DFT results

HSE06 predicts that the neutral P vacancy (V_P) in Al₇P₂As₅ [Imm2, #44] (28-site supercell) has a mean outward shift of the defect site's first shell of neighbours of -0.158 Å and a largest shift of a host atom of 0.484 Å.
r²SCAN predicts that a neutral In-on-Sc antisite defect (In_Sc) in ScInN₂ [P4̄m2, #115] (32-site supercell) has a mean outward shift of the defect site's first shell of neighbours of 0.060 Å and a largest shift of a host atom of 0.062 Å.
r²SCAN predicts that a neutral Mg-on-Zn antisite in Mg4Cu5Zn [P4/mmm] (40-atom cell) has a mean outward shift of the defect site's first shell of neighbours of 0.102 Å and a largest shift of a host atom of 0.103 Å.
r²SCAN gives the neutral N vacancy (V_N) in Ti₄SbN₂S [P6̄m2, #187] (32-site supercell) a mean outward shift of the defect site's first shell of neighbours of 0.060 Å and a largest shift of a host atom of 0.068 Å.
r²SCAN gives a neutral Au-on-Pd antisite defect (Au_Pd) (site 1 of 3) in Pd₅AuIn₆ [P2/m, #10] (24-site supercell) a mean outward shift of the defect site's first shell of neighbours of 0.025 Å and a largest shift of a host atom of 0.059 Å.
r²SCAN predicts that the neutral Cu vacancy (V_Cu) (6-fold site) in LaCu₅ [F4̄3m, #216] (24-site supercell) has a mean outward shift of the defect site's first shell of neighbours of 0.102 Å and a largest shift of a host atom of 0.236 Å.
r²SCAN gives the neutral Ga vacancy (V_Ga) in Mg₂GaBiO₆ [R3, #146] (40-site supercell) a mean outward shift of the defect site's first shell of neighbours of 0.188 Å and a largest shift of a host atom of 0.300 Å.
r²SCAN gives a neutral Co-on-Nb antisite defect (Co_Nb) (next to 12 Co and 4 Nb) in TaNb₃Co₈ [P3m1, #156] (36-site supercell) a mean outward shift of the defect site's first shell of neighbours of -0.044 Å and a largest shift of a host atom of 0.147 Å.